crystal	space group	case	functional	remark	result
Ta5WMo6	Immm	-	PET-OMat-S (machine-learned potential)	-	lowest optical phonon frequency at Γ (imaginary shown as negative) 111.6 cm⁻¹
orthorhombic Ga₂Os	No. 70	substitutional Cd impurity at the Ga site, 1 in 24	HSE06	-	energy of substitution 2.38 eV
triclinic AlGaZnSe₃Te	No. 1	substitutional Sb impurity at the Te site, 1 in 5	r2SCAN	doubtful	computed maximum bandgap in the neighbourhood of the Fermi energy 1.012 eV
tetragonal VTa₃Ti₄N₄	No. 107	-	SevenNet-0 (machine-learned potential)	doubtful: the cell and its end members may not have kept one structure	energy of mixing ΔE_mix (reference states: TiVN and TiTaN, both in space group P4/nmm) 37.58 meV atom⁻¹
tetragonal PdZr₂Hf	No. 123	substitutional Ni impurity at the Pd site, 1 in 8	r²SCAN+rVV10	-	energy of substitution 0.88 eV
rhombohedral Ir₂Sc₄Si	No. 166	-	PBEsol	-	average volume per atom 18.4 A^3/atom
tetragonal Ga₂Ni₄Sr	No. 140	(101) surface plane, 10.5 Å film	r2SCAN	-	surface energy σ 1.29 J/m2
KVCl6	F-43m	(110) surface, 10.2 Å film	HSE06	-	computed bandgap 2.04 eV
trigonal AuPt₂Te₃	No. 164	-	SOGGA	doubtful: it includes the strain energy of another functional's geometry	formation enthalpy -0.22 eV atom⁻¹
hexagonal Cu₄Hf₃Ge₂	No. 189	-	PET-MAD-S 1.6 (machine-learned potential)	-	formation enthalpy -0.47 eV atom⁻¹
orthorhombic CdCu₂I₄	No. 42	-	r²SCANh	-	computed bandgap 2.46 eV
monoclinic YNbO₄ (yttrium niobate)	No. 13	neutral O interstitial, 24-atom cell, from the pure elements	HSE06	-	defect formation enthalpy ΔH_f 1.57 eV
tetragonal Ir₂SrSi₂	No. 139	(100) surface plane, 12.3 Å film	BLYP	-	computed bandgap 0.00 eV
trigonal Sn₃In₃Au₃Pd	No. 156	(11-20) surface plane, 4.4 Å film	HSE06	doubtful: it includes the strain energy of another functional's geometry	surface energy σ 0.71 J/m2
YNb2O6	C2/m	-	HISS	-	computed bandgap 0.00 eV
cubic Al₂Ni₆Y₃	No. 229	-	AM05	-	N(E) within ~0.4 eV of E_F 0.666 states/eV per atom